DFT results

Q: What does r2SCAN give for sulvanite Cu3VS4 (P-43m)?
A: The reaction energy for loss of solid sulfur is 1.01 eV per S atom and the first-step mass loss due to S release is 23.1 %.

Task: estimate the r2SCAN result for BaPt2S3 (P41212).
Answer: reaction energy for loss of solid sulfur 1.09 eV per S atom and first-step mass loss due to S release 10.3 %

Task: estimate the r2SCAN result for LiSbS (P4/nmm) (remark: the crystal is unstable).
Answer: reaction energy for loss of solid sulfur 0.40 eV per S atom

Task: estimate the r2SCAN result for LaPS (Pnma).
Answer: reaction energy for loss of solid sulfur 2.06 eV per S atom and first-step mass loss due to S release 15.9 %

Task: estimate the r²SCAN+rVV10 result for KBiP2S6 (P2_1).
Answer: reaction energy for loss of solid sulfur 0.62 eV per S atom and first-step mass loss due to S release 19.1 %

Q: What does r2SCAN give for BaYCuS3 (Cmcm)?
A: The reaction energy for loss of solid sulfur is 1.61 eV per S atom and the first-step mass loss due to S release is 4.2 %.

Task: estimate the r²SCAN+rVV10 result for CoPS (P213) (remark: the crystal is unstable).
Answer: reaction energy for loss of solid sulfur 0.84 eV per S atom

Task: estimate the r2SCAN result for AgRhS2 (R3m) (remark: the crystal is unstable).
Answer: reaction energy for loss of solid sulfur 0.28 eV per S atom

Q: What does r²SCAN+rVV10 give for Cu2GaS3 (Cc)?
A: The reaction energy for loss of solid sulfur is 0.61 eV per S atom and the first-step mass loss due to S release is 3.6 %.

Task: estimate the r2SCAN result for KNbS2 (P6_3/mmc).
Answer: reaction energy for loss of solid sulfur 2.42 eV per S atom and first-step mass loss due to S release 4.1 %